Fe2AlGaGe2 (P4mm) by SCAN (remark: doubtful: it includes the strain energy of another functional's geometry) => E_mix (ref. FeAlGe and FeGaGe, both P4/nmm) -1.150 meV/atom